(2×2)-O/Ru(0001) (0.25 ML, hcp hollow), N atom (bonded to N, and to Ru of the surface) of intact adsorbed N2, areal coverage of 0.99 per square nanometer / r2SCAN+rVV10 / bond length d(N-N) 1.11 angstrom / adsorbate–surface N–Ru bond length 1.99 angstrom / Δz above the uppermost heavy atom of the adsorbate-free surface 0.8 angstrom
monoclinic ZrO₂ (space group P2₁/c, monoclinic), complex formed by a N-for-O substitution and a N-for-O substitution, net charge +3, oxygen site of coordination number 3, defect symmetry C1 / RPBE at r2SCAN's lattice / N-N bond distance at the defect site 1.184 angstrom
a-Al₂O₃ with OH coverage of 7.2 nm⁻², N atom (bonded to N and C, and to Al of the surface) of intact adsorbed benzotriazole, areal coverage of 0.90 per square nanometer / r2SCAN+rVV10 (remark: one small patch, and a learned potential made the glass; the surface is metastable, as it has a lower form) / bond length d(N-N) 1.31 angstrom / length of the N–C bond 1.37 angstrom / adsorbate–surface N–Al bond length 2.11 angstrom / Δz above the uppermost heavy atom of the adsorbate-free surface 0.0 angstrom
baddeleyite-type HfO₂, complex formed by N in an interstitial position and N in an interstitial position, net charge +2, oxygen site of coordination number 3, defect symmetry C1 / RPBE at r2SCAN's lattice / N-N bond distance at the defect site 1.228 angstrom
beta-Si3N4 (space group P63/m), interstitial N, charge +2, Cs symmetry / RPBE at r2SCAN's lattice / N-N bond distance at the defect site 1.187 angstrom
clean TiN(100) surface, N atom (bonded to N and 2 Ti of the surface) of reacted NF3 (split into N (on N and Ti) and 3 × F (on Ti)), areal coverage of 0.86 per square nanometer / r2SCAN+rVV10 (remark: other products may be lower) / N–N_surf bond length 1.40 angstrom / adsorbate–surface N–Ti bond length 1.99 angstrom / Δz above the uppermost heavy atom of the adsorbate-free surface 1.1 angstrom
Ir(111) with one fcc-bound O atom per four top-layer Ir atoms (2×2 periodicity), N atom (bonded to N and O) of intact adsorbed N2O, areal coverage of 0.98 per square nanometer / r2SCAN+rVV10 (remark: at best metastable, as a reacted form is lower) / bond length d(N-N) 1.13 angstrom / length of the N–O bond 1.18 angstrom / Δz above the uppermost heavy atom of the adsorbate-free surface 2.0 angstrom
Mo(110) surface with a 1/2 ML (2×1) oxygen overlayer in threefold sites, N atom (in N2; bonded to N) of reacted N2O (split into N2 (on Mo) and O (on Mo)), areal coverage of 0.89 per square nanometer / r2SCAN+rVV10 (remark: other products may be lower) / bond length d(N-N) 1.11 angstrom / Δz above the uppermost heavy atom of the adsorbate-free surface 2.1 angstrom
clean Cu(111), N atom (in N2; bonded to N, and to Cu of the surface) of reacted N2O (split into N2 (on Cu) and O (on Cu)), areal coverage of 1.14 per square nanometer / r2SCAN+rVV10 (remark: other products may be lower) / bond length d(N-N) 1.10 angstrom / adsorbate–surface N–Cu bond length 2.00 angstrom / Δz above the uppermost heavy atom of the adsorbate-free surface 2.1 angstrom
wurtzite GaN (space group P6₃mc, hexagonal), complex formed by a Fe-for-Ga substitution and a N interstitial, charge state -1, Cs symmetry / HSE06 at r2SCAN's lattice / N-N bond distance at the defect site 1.383 angstrom
sinoite (Si₂N₂O), complex formed by a N-on-O antisite and a N-on-O antisite, q = +2, point group C1, approximately Cs / r2SCAN / N-N bond distance at the defect site 1.264 angstrom / total spin magnetic moment 0 μB
clean Rh(111), N atom (in N2; bonded to N, and to Rh of the surface) of reacted N2O (split into N2 (on Rh) and O (on Rh)), areal coverage of 1.01 per square nanometer / r2SCAN+rVV10 (remark: other products may be lower) / bond length d(N-N) 1.11 angstrom / adsorbate–surface N–Rh bond length 1.92 angstrom / Δz above the uppermost heavy atom of the adsorbate-free surface 2.1 angstrom